Calculated properties

r2SCAN meta-GGA predicts that jadeite-type NaAlGe<sub>2</sub>O<sub>6</sub> in C2/c, #15 has a net spin moment of 0.00 Bohr magnetons per atom. r2SCAN meta-GGA predicts that TlOCl in R-3m, #166 has a net spin moment of 0.00 Bohr magnetons per atom. r2SCAN meta-GGA predicts that Li2BaSn in P63mc has a net spin moment of 0.00 Bohr magnetons per atom. r2SCAN+rVV10 predicts that Fe2BrF5 in Imm2 has a net spin moment of 0.00 Bohr magnetons per atom. r2SCAN+U predicts that AgFeCl<sub>6</sub> in P2/m, #10 has a net spin moment of 0.00 Bohr magnetons per atom. DFT (PBE) gives Tm<sub>2</sub>Pt<sub>2</sub>In in P4/mbm, #127 (remark: 4f moments left out) a net spin moment of 0.00 Bohr magnetons per atom. r2SCAN+D3 gives Ti<sub>2</sub>PBr<sub>2</sub> in R-3m, #166 a net spin moment of 0.00 Bohr magnetons per atom. r2SCAN meta-GGA predicts that Pr<sub>4</sub>N<sub>2</sub>Se<sub>3</sub> in C2/c, #15 (remark: 4f moments left out) has a net spin moment of 0.00 Bohr magnetons per atom. HSE06 hybrid DFT predicts that cubic Rb<sub>2</sub>KGaF<sub>6</sub> has a net spin moment of 0.00 Bohr magnetons per atom. r2SCAN meta-GGA predicts that LiLaMgAu in F-43m has a net spin moment of 0.21 Bohr magnetons per atom. r2SCAN meta-GGA predicts that Li4(SO4)S in Ima2 has a net spin moment of 0.00 Bohr magnetons per atom. DFT (PBE) predicts that Al<sub>2</sub>Ta<sub>4</sub>O<sub>13</sub> in C2/m, #12 has a net spin moment of 0.00 Bohr magnetons per atom. r2SCAN meta-GGA gives K<sub>3</sub>CuCoO<sub>4</sub> in P-1, #2 a net spin moment of 0.00 Bohr magnetons per atom. r2SCAN meta-GGA gives AgF in C2/c, #15 a net spin moment of 0.00 Bohr magnetons per atom. r2SCAN+U predicts that KCrBr<sub>2</sub>F<sub>2</sub> in P-62m, #189 has a net spin moment of 0.00 Bohr magnetons per atom. r2SCAN meta-GGA gives Ru<sub>6</sub>B<sub>8</sub>P in Cm, #8 a net spin moment of 0.00 Bohr magnetons per atom. r2SCAN+rVV10 predicts that K<sub>2</sub>NiI<sub>2</sub>Br<sub>2</sub> in I4/mmm, #139 has a net spin moment of 0.00 Bohr magnetons per atom. r2SCAN meta-GGA gives lacunar spinel AlMo<sub>4</sub>S<sub>8</sub> in F-43m, #216 (remark: the magnetic order is undecided) a net spin moment of 0.08 Bohr magnetons per atom. r2SCAN+rVV10 predicts that Li2PdCl4 in C2/m has a net spin moment of 0.00 Bohr magnetons per atom. HSE06 hybrid DFT gives Cu3VO4 in I-42m a net spin moment of 0.00 Bohr magnetons per atom. r2SCAN0 gives Rb3TlF6 in Fm-3m a net spin moment of 0.00 Bohr magnetons per atom. r2SCAN meta-GGA predicts that K<sub>5</sub>Mo<sub>11</sub>O<sub>31</sub> in Amm2, #38 (remark: the magnetic order is undecided) has a net spin moment of 0.01 Bohr magnetons per atom. DFT (PBE) gives PdTaTe<sub>5</sub> in Cmcm, #63 a net spin moment of 0.00 Bohr magnetons per atom. r2SCAN meta-GGA predicts that Cs<sub>2</sub>VO<sub>2</sub>(AsO<sub>4</sub>) in Pmc2<sub>1</sub>, #26 has a net spin moment of 0.00 Bohr magnetons per atom. r2SCAN meta-GGA gives CaO<sub>2</sub> in Pnma, #62 a net spin moment of 0.00 Bohr magnetons per atom. r2SCAN meta-GGA predicts that NbVO5 in P-1 has a net spin moment of 0.00 Bohr magnetons per atom. r2SCAN+U predicts that betaII-Li<sub>3</sub>VO<sub>4</sub> has a net spin moment of 0.00 Bohr magnetons per atom. DFT (PBE) predicts that EuPSe<sub>3</sub> in P2<sub>1</sub>/c, #14 has a net spin moment of 1.40 Bohr magnetons per atom. r2SCAN meta-GGA predicts that NbOs<sub>2</sub> in Cmcm, #63 has a net spin moment of 0.00 Bohr magnetons per atom. r2SCAN+rVV10 gives scheelite LuNbO<sub>4</sub> in I4<sub>1</sub>/a, #88 a net spin moment of 0.00 Bohr magnetons per atom. r2SCAN meta-GGA predicts that CaPd<sub>2</sub>Si in R-3m, #166 has a net spin moment of 0.00 Bohr magnetons per atom. r2SCAN meta-GGA predicts that CuAl<sub>2</sub>AsSe<sub>2</sub> in I-4m2, #119 has a net spin moment of 0.00 Bohr magnetons per atom.